formula, space group, system, functional, result
MgZn₄Se₄Te(010), Imm2, film 8.2 angstroms in thickness, HSE06, calculated bandgap 2.6 eV
GaAl₂BP₄(11-20), P3m1, film 7.4 angstroms in thickness, HSE03, ionization energy 5.7 eV